{"compound": "tetragonal W6FeP2", "space_group": "P-4m2, No. 115", "system": "ISPIN = 1", "method": "DFT-r2SCAN", "energy of formation [eV/atom]": -0.11}
{"compound": "tetragonal HgAu2I4", "space_group": "I41/a, No. 88", "method": "DFT-PBE", "energy of formation [eV/atom]": -0.16}